PBEsol gives Zn at the Cu position (6-fold site) in cubic Cu₇LaO₁₂ [Im3̄] (site fraction 1/14) a substitutional energy of -1.16 eV.